Calculated properties

- a C vacancy near the interface of SiO2 on 4H-SiC(1-100), 1.2 Å into the 4H-SiC from interface 2, at a site bonded to 4 Si: HSE06 (remark: one site in one model; a metastable level; the carrier is trapped on other atoms nearby; involves a charge that breaks a bond of the interface's own; this method missed its lab check) ε(-1/-2) − E_VBM, 4H-SiC 2.62 eV, ε(-1/-2) relative to the conduction band minimum of 4H-SiC, measured downward 0.51 eV, (-1/-2) charge transition level above the VBM of amorphous SiO₂ 5.12 eV, CTL (-1/-2) depth below the a-SiO₂ CBM 2.35 eV
- slab of Ge(110) whose top-layer atoms are each capped with one H, etch step (*Ge)(*GeH)2GeH + NH3(g) → (*GeH)2GeH(NH2) + *GeH (NH3 breaking the Ge-Ge back bond), in-plane cell area of 1.36 nm²: transition-state theory on HSE06-D3(BJ)//r2SCAN+rVV10 (remark: r2SCAN+rVV10 missed its lab check on barriers) log10 of the forward rate per vacant site (s⁻¹) from the gas at a reactant partial pressure of 1 Torr and 25 °C -18.5, log10 of the forward rate per vacant site (s⁻¹) from the gas at a reactant partial pressure of 1 Torr and 250 °C -9.5, log10 of the forward rate per vacant site (s⁻¹) from the gas at a reactant partial pressure of 1 Torr and 600 °C -4.6, log10 of the rate constant in s⁻¹ for reaction from the adsorbed state at 25 °C -12.3